DFT results

With r2SCAN meta-GGA, we obtain for Pt5Ta [C2/m] a density of states within about 0.2 eV of the Fermi level of 0.617 states/eV per atom, a shear modulus (Hill average) of 97.94 GPa, a Young's modulus (Hill average) of 262.4 GPa, a Poisson's ratio (Hill average) of 0.340, a longitudinal speed of sound in a polycrystal of 4.424 km/s and a transverse speed of sound in a polycrystal of 2.179 km/s.